Computed values

Ni2ScAsO6 [R3] was studied in r²SCAN+U, where its bulk elastic modulus equals 204 GPa. AgAsS₂O₈ [R3̄] was studied in DFT-r2SCAN, where its bulk elastic modulus equals 45 GPa. V₂FeGe [Ama2] was studied in DFT-r2SCAN, where its bulk elastic modulus equals 172 GPa. Within DFT-r2SCAN, Ca₂CuRh₃O₈ [Cm] is found to have a bulk elastic modulus of 126 GPa. LiMn₄O₈ [P2₁2₁2₁] was studied in r²SCAN+U, where its bulk elastic modulus equals 120 GPa. Within DFT-r2SCAN, ZrMo₂Al₄ [I4/mmm] is found to have a bulk elastic modulus of 158 GPa. Within DFT-r2SCAN, Ca₂AgAl [P2₁/m] is found to have a bulk elastic modulus of 36 GPa. ZrRhCuSi₂ [I4̄m2] was studied in DFT-r2SCAN, where its bulk elastic modulus equals 179 GPa.